Computed values

r²SCAN with HSE06 band edges predicts that Ti substituting for Ta in SrLaMgTaO₆ in No. 7 (in the growth limit that most favours this defect) has a formation energy E_f of the defect with charge +1 for a Fermi level at the top of the valence band of 0.41 eV, a formation energy E_f of the defect with charge 0 for a Fermi level at the top of the valence band of 1.25 eV, a formation energy E_f of the defect with charge -1 for a Fermi level at the top of the valence band of 2.45 eV and a formation energy E_f of the defect with charge -2 for a Fermi level at the top of the valence band of 7.62 eV.
HSE06 on a learned potential's paths predicts that vacancy-mediated Sc self-diffusion in Sc₂S₃ in No. 70 (ion charge: 3, path: the easiest) has a migration energy barrier of 1.12 eV.
CCSD(T) embedded in RPA+ gives C migration by the interstitial mechanism in InGaAs2 (ordered zinc-blende, charge +2) (remark: The program warned of gap_may_close; The region's orbitals weren't clearly set apart from the rest in both structures, so the two regions may not be alike) a migration energy barrier Em within the (0 0 1) plane of 0.95 eV.
r2SCAN meta-GGA gives Y₂MnCoSi₂C(20-1) surface in No. 8 (top layer C, then Y and Mn) a WF of 3.69 eV.
r²SCAN with HSE06 band edges gives Nd substituting for Mg in wurtzite-derived Mg₂PN₃ (remark: 4f levels left out) a donor level (0/+1) above Ev of 4.03 eV, a donor level (0/+1) below Ec of 1.03 eV, an acceptor level (-1/0) above Ev of 4.10 eV, an acceptor level (-1/0) below Ec of 0.96 eV, a transition level (-3/-1) above Ev of 4.93 eV and a transition level (-3/-1) below Ec of 0.13 eV.
r²SCAN+U gives the (010) surface of wolframite-type MnMoO4 in P2/c (ending in 2 O over Mn) an E_surf of 0.48 J/m^2.
r²SCAN with HSE06 band edges gives N substituting for As in skutterudite IrAs₃ (remark: further charges may be stable) a double acceptor level (-2/-1) above Ev of 0.20 eV and a double acceptor level (-2/-1) below Ec of 0.55 eV.
r2SCAN meta-GGA predicts that the (10-11) surface of KScO2 in R-3m (ending in half a plane of K over O, from the bulk band edges) has an ionization energy of 3.20 eV.
HSE06 hybrid DFT predicts that Mg substituting for In in AgIn₅Se₈ in No. 111 (site multiplicity 1, Wyckoff letter b, coordinates 0.5, 0.5, 0.5) has an acceptor level (-1/0) above Ev of 0.18 eV and an acceptor level (-1/0) below Ec of 1.00 eV.
HSE06 hybrid DFT predicts that Ta migration by the interstitial mechanism in Si (diamond-cubic, charge +1, unpaired electrons: 2) has an Em (3D) of 2.32 eV.
HSE06 hybrid DFT predicts that a S antisite on the Cd site in Ag₂CdSiS₄ in No. 31 (remark: further charges may be stable) has a transition level (-2/0) above Ev of 1.34 eV and a transition level (-2/0) below Ec of 0.86 eV.
r2SCAN meta-GGA predicts that paired La-on-Si and Si-on-La antisites in La₁₀Si₈O₃ in No. 191 (charge: 0) (remark: ends as another defect, in which an exchanged atom lies far from the site that it was given) has an energy required to interchange two atoms on nearby lattice sites of 4.00 eV.
r²SCAN with HSE06 band edges gives Cl substituting for O in pyrochlore Y₂Ge₂O₇ (Wyck. 48f, x/a = 0.42, y/b = 0.12, z/c = 0.12) a number of unpaired spins in charge state +1 of 0.00, a number of unpaired spins in charge state 0 of 1 and a number of unpaired spins in charge state -1 of 0.00.
r²SCAN+rVV10 with HSE06 band edges predicts that Sb on Sn's site in MgGa2SnAs4 in I-42m (in the growth that favours it most) has a formation energy with the Fermi level at midgap of 0.65 eV.
DD-RSH-CAM gives Se vacancy in AgCd2InSe4 in I-42m (remark: further charges may be stable) a transition level (0/+2) above Ev of 0.95 eV and a transition level (0/+2) below Ec of 0.69 eV.
r²SCAN with HSE06 band edges gives F substituting for O in CaO₂ in No. 15 an acceptor level (-1/0) above Ev of 1.94 eV and an acceptor level (-1/0) below Ec of 3.23 eV.